DFT results

O vacancy with added F near the interface of amorphous Al2O3 on SnO(001), 1.1 Å into the amorphous Al2O3 from interface 1 by HSE06+D3(BJ) (remark: one site in one model; includes a wider rearrangement of the stack; not checked against measurements) -> dissociation energy for release of a free F atom, defect charge q = 0 in both initial and final states 4.98 eV
Si dangling bond (backed by two Si and one O) with added F near the interface of SiO2 on Si0.75Ge0.25(001) strained to Si, 0.8 Å into the Si0.75Ge0.25 from interface 2 by DFT (r2SCAN) (remark: one site in one model; the site was built around H, so may be tight; a lower structure may be missing; not checked against measurements) -> dissociation energy for release of a free F atom, defect charge q = 0 in both initial and final states 5.83 eV, binding energy relative to an isolated F atom (positive if bound) with the Fermi level at the valence band maximum of Si0.75Ge0.25 5.77 eV, binding energy relative to an isolated F atom with the Fermi level at midgap of Si0.75Ge0.25 (positive = bound) 5.83 eV, energy cost of removing the bound F as a free atom with E_F at the conduction band edge of Si0.75Ge0.25 5.83 eV
oxygen vacancy with an added fluorine atom near the interface of amorphous Al2O3 deposited on β-Ga2O3(-201), 6.0 Å into the β-Ga2O3 from interface 1 by HISS (remark: one site in one model; not checked against measurements) -> dissociation energy for release of a free F atom, defect charge q = +1 in both initial and final states 6.57 eV, binding energy (positive if bound) relative to a free F atom (Fermi level at the VBM of β-Ga2O3) 2.25 eV, binding energy (positive if bound) relative to a free F atom (Fermi level at mid-gap of β-Ga2O3) 4.92 eV, binding energy (positive if bound) relative to a free F atom (Fermi level at the CBM of β-Ga2O3) 4.82 eV
F-decorated V_O near the interface between SiO2 and GaN(1-100), 0.7 Å into the amorphous SiO2 from interface 1 by hybrid DFT (HSE06) (remark: one site in one model; not checked against measurements) -> dissociation energy for release of a free F atom, defect charge q = +1 in both initial and final states 6.08 eV, dissociation energy for release of a free F atom, defect charge q = 0 in both initial and final states 3.74 eV, binding energy relative to an isolated F atom (positive if bound) with the Fermi level at the valence band maximum of GaN 5.76 eV, binding energy relative to an isolated F atom with the Fermi level at midgap of GaN (positive = bound) 5.68 eV, energy cost of removing the bound F as a free atom with E_F at the conduction band edge of GaN 4.07 eV
F at an O vacancy near the interface of HfO2/SiO2 on Si(001) (structural model 2), 0.0 Å into the Si from interface 1, the upper (001) face of Si against SiO2 by HISS (remark: one site in one model; not checked against measurements) -> dissociation energy for release of a free F atom, defect charge q = 0 in both initial and final states 4.00 eV, binding energy relative to an isolated F atom with the Fermi level at the Si valence band maximum (positive = bound) 5.25 eV, binding energy referenced to a single F atom in vacuum (Fermi level midway between the Si VBM and CBM, positive for exothermic binding) 4.55 eV, binding energy referenced to a single F atom in vacuum (n-type limit with E_F at the Si CBM, positive for exothermic binding) 4.40 eV
F-decorated V_O near the interface between HfO2 and GaN(0001), 0.8 Å into the amorphous HfO2 from interface 1, the Ga face, (0001), of GaN against HfO2 by DFT (r2SCAN) (remark: one site in one model; includes a wider rearrangement of the stack; not checked against measurements) -> dissociation energy for release of a free F atom, defect charge q = +1 in both initial and final states 6.68 eV, energy cost of removing the bound F as a free atom with E_F at the conduction band edge of GaN 5.80 eV
O vacancy with added F near the amorphous ZrO2/amorphous Al2O3 interface, 0.1 Å into the amorphous Al2O3 from interface 1 by HISS (remark: one site in one model; a nearby site is lower; a lower state of another sort isn't counted; not checked against measurements) -> dissociation energy for release of a free F atom, defect charge q = 0 in both initial and final states 6.69 eV
an O vacancy with added F near the interface of Al2O3 on Ge(001), 0.4 Å into the amorphous Al2O3 from interface 1, the upper (001) face of Ge against Al2O3 by HISS (remark: one site in one model; includes a wider rearrangement of the stack; its depth differs with its charge; not checked against measurements) -> binding energy referenced to a single F atom in vacuum (n-type limit with E_F at the Ge CBM, positive for exothermic binding) 4.31 eV